Simulation summary

Q: What does PBE give for the C_B(0,0) C_B(0,2) C_B(1,2) C_N(-1,-1) C_N(0,-1) C_N(0,1) defect in hBN?
A: The Huang–Rhys S factor is 2.41, the Stark difference dipole is 21.9 D and the triplet excitation energy is 1.18 eV.